Calculated properties

At the DFT-r2SCAN level, CrCo2Zn in P4/mmm shows a volume of 12 Å³ per atom. At the DFT-HSE06 level, Y3(BO3)S3 in P-1 shows a calculated band gap of 2.5 eV. According to r2SCAN+rVV10, FrSb2 in C2/m has an electron density of states mass of 0.30 m_e, an effective density of conduction states at 300 K of 4.2e+18 per cm³, a distance to the next conduction band of 0.45 eV, a hole mass of 0.90 m_e, a hole density of states mass of 2.3 m_e and an effective density of valence states at 300 K of 8.6e+19 per cm³. At the DFT-r2SCAN level, ordered Ba1.5Ca0.5Zn in P4mm (remark: metallic, and in good metals electrons carry most of the heat) shows a bulk over shear modulus of 1.59, a longitudinal sound speed of 2.73 km/s, a transverse sound speed of 1.59 km/s, a mean sound speed of 1.77 km/s, a Debye temperature of 154 K and a minimum lattice thermal conductivity of 0.28 W/(m K). According to DFT-r2SCAN, AuGa3Ru2 in P4/mmm has a nearest neighbours (Ru–Ga) of 2.54 Å and a nearest neighbours (Au–Ga) of 2.78 Å. According to DFT-r2SCAN, B4Ba5O14Te in P4/mnc has an electron density of states mass of 0.98 m_e, an effective density of conduction states at 300 K of 2.5e+19 per cm³, a distance to the next conduction band of 0.32 eV, a hole mass of 5.2 m_e, a hole density of states mass of 10 m_e and an effective density of valence states at 300 K of 8.2e+20 per cm³. According to r2SCAN+U, Co2O7PV in Cm has a bulk over shear modulus of 2.82, a longitudinal sound speed of 6.75 km/s, a transverse sound speed of 3.31 km/s, a mean sound speed of 3.72 km/s, a Debye temperature of 492 K and a minimum lattice thermal conductivity of 1.5 W/(m K). According to DFT-HSE06, Rb2ZnPt2O6 in C2/m has a calculated band gap of 3.6 eV. At the r2SCAN+rVV10 level, orthorhombic acetic acid (C2H4O2) shows a bulk over shear modulus of 2.11, a longitudinal sound speed of 3.75 km/s, a transverse sound speed of 2.02 km/s, a mean sound speed of 2.26 km/s, a Debye temperature of 326 K and a minimum lattice thermal conductivity of 1.0 W/(m K). According to DFT-r2SCAN, AlFeIrRu in F-43m has a states at the Fermi level per eV per atom of its element (Fe 3d) of 0.22, a states at the Fermi level per eV per atom of its element (Ru 4d) of 0.79, a states at the Fermi level per eV per atom of its element (Ir 5d) of 0.45 and a states at the Fermi level per eV per atom of its element (Al 3p) of 0.085. According to DFT-r2SCAN, P8PdTi11 in Pbam has a mean Bader basin volume (Ti) of 10.4 Å³, a mean Bader basin volume (Pd) of 17.7 Å³ and a mean Bader basin volume (P) of 21.1 Å³. At the r2SCAN+U+rVV10 level, Na2Mn2(C2O4)3·2H2O in P2_1/c shows a field gradient Vzz (Na) of -0.98 ×10²¹ V/m², a field gradient's asymmetry (Na) of 0.23, a quadrupole coupling size (Na) of 2.47 MHz, a highest NQR line (Na) of 1.25 MHz, a field gradient Vzz (Mn) of 3.24 ×10²¹ V/m² and a field gradient's asymmetry (Mn) of 0.40. According to DFT-r2SCAN, Co7P4 in P-6m2 has a states at the Fermi level per eV per atom of its element (Co 3d) of 0.49 and a states at the Fermi level per eV per atom of its element (P 3p) of 0.11. According to DFT-r2SCAN, AlPt12Zr3 in P4/mmm has an interband ε2 (3 eV) of 25 and an interband ε2 (5 eV) of 8.9. According to r2SCAN+rVV10 shifted to the HSE06 gap, C6H18Cl2N18O4Zn in P3 has a refractive index at long wavelengths of 1.70, an electronic permittivity of 2.88, a refractive index at 589 nm of 1.72, a birefringence at long wavelengths of 0.064, a birefringence at 589 nm of 0.070 and a Abbe number of 46. According to DFT-r2SCAN, Co6NiY12 in Im-3 has a field gradient Vzz (Y) of -4.47 ×10²¹ V/m², a field gradient's asymmetry (Y) of 0.53, a field gradient Vzz (Co) of 4.77 ×10²¹ V/m², a field gradient's asymmetry (Co) of 0.76, a quadrupole coupling size (Co) of 48.5 MHz and a highest NQR line (Co) of 9.74 MHz. According to r2SCAN+U, Cu3F8Zn in Cm has an electrons per atom (filled shells, Cu 3d) of 9.1, a band centre from the valence band top (filled shells, Cu 3d) of -2.91 eV, an electrons per atom (filled shells, Zn 3d) of 10, a band centre from the valence band top (filled shells, Zn 3d) of -3.56 eV, an electrons per atom (filled shells, F 2p) of 5.7 and a band centre from the valence band top (filled shells, F 2p) of -3.15 eV. At the DFT-HSE06 level, C12H15NO2 in P2_1 shows a calculated band gap of 5.3 eV. According to DFT-r2SCAN, Pt5Sc2Zn in Pbam has a quadrupole coupling size (Zn) of 7.60 MHz and a highest NQR line (Zn) of 2.28 MHz. At the DFT-r2SCAN level, K3Cu3P2 in R-3m shows an energy above hull of 0.0 meV/atom, a cohesive energy of 3.04 eV/atom and a density of 3.32 g/cm³. According to DFT-r2SCAN, Mg6SbZn in Amm2 has a resistivity times mean free path along worst axis of 25.4 ×10⁻¹⁶ Ω m². According to r2SCAN+U, Ag2FeF6 in C2/m (remark: elastically unstable) has a density of 5.22 g/cm³. According to DFT-r2SCAN, AsS4Th5 in Immm has a permittivity at 633 nm (ε1) of -9.0 and a permittivity at 633 nm (ε2) of 5.2. At the DFT-r2SCAN level, AgAu2Mg4Pd in R-3m shows a plasma frequency of 6.95 eV, a rms Fermi velocity of 11.2 ×10⁵ m/s, a resistivity times mean free path of 12.0 ×10⁻¹⁶ Ω m², a lowest plasma frequency of 5.97 eV, a highest plasma frequency of 7.39 eV and a resistivity times mean free path along best axis of 10.8 ×10⁻¹⁶ Ω m². According to DFT-r2SCAN, the 151Eu Mössbauer spectrum of EuPt2InSi in P4/nmm has an isomer shift against EuF3 (Eu) of -8.3 mm/s, a quadrupole coupling (Eu) of 9.75 mm/s, a field gradient Vzz (Eu) of 7.76 ×10²¹ V/m² and a field gradient's asymmetry (Eu) of 0.01. According to DFT-r2SCAN, AlNi4Zr5 in P4/m has an interband ε2 (0.5 eV) of 66, an interband ε2 (0.75 eV) of 61, an interband ε2 (1 eV) of 54, an interband ε2 (1.25 eV) of 40, an interband ε2 (1.5 eV) of 32 and an interband ε2 (2 eV) of 22. At the DFT-r2SCAN level, LaMgScY in F-43m shows an interband ε2 (3 eV) of 11 and an interband ε2 (5 eV) of 3.8. At the DFT-r2SCAN level, Sm2ThS5 in Pnma shows a shear modulus of 40.7 GPa, a Young's modulus of 104 GPa, a Poisson ratio of 0.28, a density of 6.23 g/cm³, a hydrostatic bulk modulus of 76.7 GPa and a universal anisotropy index of 0.11. According to r2SCAN+rVV10 shifted to the HSE06 gap, C16H18O2 in C2/c has a refractive index at long wavelengths of 1.72, an electronic permittivity of 2.96, a refractive index at 589 nm of 1.76, a birefringence at long wavelengths of 0.265, a birefringence at 589 nm of 0.296 and a Abbe number of 25. According to DFT-r2SCAN, Y2MgSnO6 in R3 has a nearest neighbours (Sn–O) of 2.04 Å, a nearest neighbours (Mg–O) of 2.06 Å and a nearest neighbours (Y–O) of 2.23 Å. At the r2SCAN+rVV10 level, C15H11IO2S in P-1 shows a field gradient Vzz (S) of -19.6 ×10²¹ V/m², a field gradient's asymmetry (S) of 0.21, a quadrupole coupling size (S) of 32.9 MHz, a highest NQR line (S) of 16.6 MHz, a field gradient Vzz (I) of 108 ×10²¹ V/m² and a field gradient's asymmetry (I) of 0.07. According to DFT-r2SCAN, La5LiN10OSi4 in P1 has a hole mass (at 15° from a) of 1.4 m_e, a hole mass (at 11° from the normal to the ac plane) of 2.3 m_e and a hole mass (at 6° from c) of 3.5 m_e.